According to PBEsol, a (010)-oriented surface of V2MgO6 [C2/m] (d_slab = 6.9 Å) has a mean nearest-neighbour distance of 1.720 Å, a height difference between the highest and lowest nuclei in the film of 5.813 Å and a shortest interatomic contact of 1.633 Å.

At the PET-OMat-S (machine-learned potential) level, Zn2AlCr3S8 [R-3m] shows a bulk modulus B of 86 GPa.

According to PBEsol, Se substituting for Cl (Se_Cl) (site 2 of 3) in AgLi5Cl6 [P-3m1] (site fraction 1/24) has a lattice constant a of 3.622 Å, a lattice parameter c of 18.05 Å, an average distance from the dopant site to its 6 nearest neighbors of 2.618 Å and a per-atom volume change ΔV/V0 of 0.865 %.

At the AM05 level, Ga2InP3 [Cm] ((11-20) biaxial strain ε = -3.6% (a {110} plane of the underlying cubic structure)) shows a calculated largest gap near EF of 0.715 eV and a calculated energy gap between occupied and unoccupied states of 0.715 eV.

At the PET-MAD-S 1.6 (machine-learned potential) level, In substituting for Ge (In_Ge) (site 9 of 9) in ordered Ge0.75Si0.25 [Cm] (site fraction 1/27) shows a substitutional energy of 0.47 eV.

At the optB88-vdW level, As substituting for Te (As_Te) (site 1 of 3) in ordered PtSe1.25Te0.75 [P3m1] (site fraction 1/9) shows a density of states N(E) averaged over approximately EF ± 0.4 eV of 0.314 states/eV per atom.

At the LDA level, W substituting for Mo (W_Mo) in MoNbCN [R3m] (site fraction 1/7) (remark: doubtful: it includes the strain energy of another functional's geometry) shows a substitutional energy of 0.24 eV.

At the PBE level, NbTaN [P4/nmm] shows a lattice constant a of 3.150 Å, a lattice parameter c of 7.987 Å, a ρ of 12.06 g/cc, a mean nearest-neighbour distance of 2.228 Å and a shortest interatomic contact of 2.228 Å.

As measured, HgTe (F-43m) has an ionisation energy of 5.5 eV (photoelectric threshold). According to HSE06, the (110) surface of HgTe [F-43m] (4.6 Å film) has a valence band maximum below the vacuum level of 5.39 eV.

At the PBE level, a (11-20)-oriented surface of GaP [R-3m] (d_slab = 7.8 Å) shows a mean nearest-neighbour distance of 2.287 Å, a height difference between the highest and lowest nuclei in the film of 6.270 Å and a shortest interatomic contact of 2.195 Å.

At the PET-OMat-S (machine-learned potential) level, In3CuNi2 [Cmmm] shows a volume per atom of 18.0 Å3/atom.

According to r2SCAN+D3(BJ), a (10-11)-oriented surface of KSbO3 [R-3] (d_slab = 13.6 Å) has a valence band maximum below the vacuum level of 5.03 eV.

According to LDA, a 2D sheet of CrTa3Te4Se4 (remark: not the ground state) has a vacuum work function of 4.96 eV.

At the MACE-MPA-0 (machine-learned potential) level, In3ScO6 [R3] shows a single-crystal elastic constant C44 of 63.55 GPa, a Hill-averaged Poisson ratio of 0.318, an aggregate compressional wave velocity VP of 6.239 km s⁻¹, a speed of sound (shear waves, polycrystal) of 3.224 km s⁻¹ and a Debye temperature from elastic wave velocities of 457.9 K.

According to r2SCAN+rVV10, a neutral Bi monovacancy (V_Bi) (site 1 of 2) in GeBi2Sb2Te7 [P3m1] (48-atom simulation cell) has a largest local magnetic moment (spin contribution) of 0.120 Bohr magnetons.

According to PET-OMat-S (machine-learned potential), ordered NiGe0.25Si0.75 [R3] has a Hill-averaged shear modulus GH of 34.36 GPa, a modulus of elasticity (Hill average) of 96.31 GPa, a single-crystal elastic constant C11 of 230.2 GPa, a single-crystal elastic constant C12 of 130.9 GPa, a single-crystal elastic constant C13 of 136.2 GPa and a single-crystal elastic constant C33 of 201.6 GPa.

At the LDA level, a (001)-oriented surface of modderite (CoAs) (d_slab = 5.9 Å) shows a magnetic moment per atom of 0.00 μB per atom.

At the LDA level, a sheet of BiSbSeTe2 [C2/m] (3 layers) shows a calculated Eg (direct) of 0.277 eV.

According to HSE03, a (010)-oriented surface of ordered Sb2Se1.5Te1.5 [C2/m] (d_slab = 8.3 Å) has an EA of 3.92 eV.

At the PBE level, a neutral S-on-Se antisite (S_Se) in ordered CdS0.5Se0.5 [P-4m2] (32-atom simulation cell) shows a mean radial shift ⟨Δr⟩ of the defect's first neighbours (negative if inward) of -0.086 Å and a largest displacement of a host atom of 0.086 Å.

According to GFN1-xTB (tight binding), Al2GaIn5N8 [Pm] has a volume per atom of 15.4 Å3/atom.

Experiment gives NiSi (Pnma) a work function of 4.84 eV. According to PBEsol, a (010)-oriented surface of NiSi [Pmmn] (d_slab = 11.5 Å) has a vacuum work function of 4.96 eV.

According to PBE+D3(BJ), ordered AlSe0.5S0.5 [P6_3mc] has a direction-averaged hole mass mh (harmonic mean) of 0.512 m₀.

At the PBE0 level, Ga2AlIn9Te3Se9 [P31m] shows a calculated E_gap of 1.84 eV.